DFT results

## the aqueous cleavage of the Hf-N bond of Hf(NH2)3-NHHf(NH2)3 (a cluster model of a nitrogen-rich nitride of Hf) by H2O2 (keeping its O-O bond), 3 further explicit waters, etchant at 1 mol/L, a path on which the metal first binds the new group
LC-ωPBE-D3(BJ)/SMD//B3LYP-D4 results
remark: this method missed its lab check; includes the metal's uptake of water; the metal may hold too few waters; forms with a further bridge, which can be much lower, were left out
ΔG(separated reactants → reactant complex) at 25 °C: -351.1 kJ mol⁻¹
relative Gibbs energy of TS1 (Hf-O formation, 25 °C, separated reactants taken as zero): -339.5 kJ mol⁻¹
ΔG for forming the first intermediate, with the bond unbroken and a new non-water ligand on the metal, from the separate reactants at 25 °C: -424.5 kJ mol⁻¹
G_rel(TS2) at 25 °C (Hf–O bond making, isolated reactants = 0): -399.7 kJ mol⁻¹
ΔG(separated reactants → Int2) at 25 °C, with the bond still intact and a new ligand other than water on the metal: -505.2 kJ mol⁻¹
ΔG of the product complex vs. separated reactants (25 °C): -457.5 kJ mol⁻¹

## NH₃-assisted hydrolysis of the Sn–O bond in the SnO₂ cluster model Sn(OH)₃-OSn(OH)₃ in aqueous solution, 3 additional explicit water molecules, 1 M etchant, hydrolysis
ωB97M-V/C-PCM//B3LYP-D4 results
remark: this method missed its lab check; includes the metal's uptake of water; the metal may hold too few waters; forms with a further bridge, which can be much lower, were left out
ΔG(separated reactants → reactant complex) at 25 °C: -106.6 kJ mol⁻¹
ΔG(separated reactants → TS) at 25 °C for Sn–O rupture: -69.7 kJ mol⁻¹
ΔG of the product complex vs. separated reactants (25 °C): -68.4 kJ mol⁻¹

## aqueous oxidation of the Si-Si bond of SiF-Si at a corner of a ten-atom cage cut from silicon and capped with H, as on a (111) face (a cluster model of silicon) by HO2⁻, 3 extra explicit H2O, [etchant] = 1 M, multistep oxidation pathway
ωB97M-V/SMD//B3LYP-D4 results
remark: this method missed its lab check
ΔG(separated reactants → reactant complex) at 25 °C: 15.7 kJ mol⁻¹
ΔG‡(TS1) vs. separated reactants (Si–O formation + H transfer, 25 °C): 45.0 kJ mol⁻¹
relative free energy ΔG of the adduct IM1 at 25 °C (separated reactants taken as zero): -12.3 kJ mol⁻¹
ΔG of the second intermediate vs. separated reactants (bond broken, new group bound to the center, 25 °C): 3.5 kJ mol⁻¹
Gibbs energy of the third transition state relative to the separated reactants (Si-O forms, O-O breaks and H transfer, 25 °C): 47.8 kJ/mol
ΔG of the product complex vs. separated reactants (25 °C): -508.3 kJ mol⁻¹

## wet-chemical oxidation of the germanium–silicon bond in Ge(OH)₂F–SiH₃ (SiGe cluster model) by aqueous peracetic acid, 3 extra explicit H2O, [etchant] = 1 M, multistep oxidation pathway
LC-ωPBE-D3(BJ)/SMD//B3LYP-D4 results
remark: this method missed its lab check
ΔG(separated reactants → reactant complex) at 25 °C: 20.3 kJ mol⁻¹
ΔG_IM relative to the sum of the isolated reactants (adduct intermediate, T = 25 °C): 43.0 kJ mol⁻¹
ΔG(TS2) vs. separated reactants (Si–O forming, Ge–Si and O–O breaking, H transfer, 25 °C): 78.1 kJ mol⁻¹
ΔG of the product complex vs. separated reactants (25 °C): -420.7 kJ mol⁻¹

## wet-chemical oxidation by aqueous HO₂⁻ of the Ge-H bond in GeH₃-H, oxidation by a one-step mechanism, 1 mol dm⁻³ etchant, 3 explicit water molecules added
PBE0-D3(BJ)/SMD//B3LYP-D4 results
remark: this method missed its lab check
ΔG(separated reactants → reactant complex) at 25 °C: 16.1 kJ mol⁻¹
Gibbs energy of the transition state relative to the separated reactants (Ge-O forms, H-O forms, Ge-H breaks, O-O breaks and H transfer, 25 °C): 115.1 kJ/mol
ΔG of the product complex vs. separated reactants (25 °C): -341.3 kJ mol⁻¹

## H₃O⁺-promoted hydrolysis of the Si–N bond of the Si3N4 model cluster Si(NH₂)F₂-N(SiH₃)₂ in water, extra explicit waters: 3, etchant: 1 M, mechanism: associative
ωB97M-V/SMD//B3LYP-D4 results
remark: this method missed its lab check
ΔG(separated reactants → reactant complex) at 25 °C: 29.9 kJ mol⁻¹
relative Gibbs energy of TS1 (Si-O formation, 25 °C, separated reactants taken as zero): 35.9 kJ mol⁻¹
relative free energy ΔG of the adduct IM1 at 25 °C (separated reactants taken as zero): -1.1 kJ mol⁻¹
relative Gibbs energy of the adduct INT2 (25 °C, separated reactants as zero): -1.7 kJ mol⁻¹
Gibbs free energy change at 25 °C from the isolated reactants to the third transition state (transfer of hydrogen): 18.9 kJ mol⁻¹
Int3 adduct free energy vs. free reactants (25 °C): -8.9 kJ mol⁻¹

## aqueous-phase reaction between OH⁻ and SiH₃–OSiH₃ (hydrogen silsesquioxane cluster model) that breaks the Si–O bond, extra explicit waters: 3, etchant: 1 M, mechanism: associative
ωB97M-V/C-PCM//B3LYP-D4 results
remark: this method missed its lab check
ΔG(separated reactants → reactant complex) at 25 °C: 42.5 kJ mol⁻¹
ΔG_IM relative to the sum of the isolated reactants (adduct intermediate, T = 25 °C): -0.1 kJ mol⁻¹
Gibbs energy of the Si–O cleavage transition state (TS2) at 25 °C measured from the reactants at infinite separation: 16.9 kJ mol⁻¹
ΔG of the product complex vs. separated reactants (25 °C): -7.8 kJ mol⁻¹

## N(CH₃)₄⁺-assisted Si–O cleavage by aqueous OH⁻ in the Si(OH)₃-OSiH₃ model of SiO₂, associative mechanism, 3 additional explicit waters, preformed etchant complex at 1 mol/L
ωB97M-V/C-PCM//B3LYP-D4 results
remark: this method missed its lab check
ΔG(separated reactants → reactant complex) at 25 °C: -29.4 kJ mol⁻¹
relative Gibbs energy of TS1 (Si-O formation, 25 °C, separated reactants taken as zero): 21.4 kJ mol⁻¹
ΔG_IM relative to the sum of the isolated reactants (adduct intermediate, T = 25 °C): -5.7 kJ mol⁻¹
Gibbs energy of the Si–O cleavage transition state (TS2) at 25 °C measured from the reactants at infinite separation: 12.8 kJ mol⁻¹
ΔG of the product complex vs. separated reactants (25 °C): -33.8 kJ mol⁻¹